When a 2D sheet of ordered FeS₀.₅Se₀.₅ [P4mm, no. 99] (1L nanosheet) is calculated with DFT (PBE) (remark: doubtful), the work function is 4.29 eV.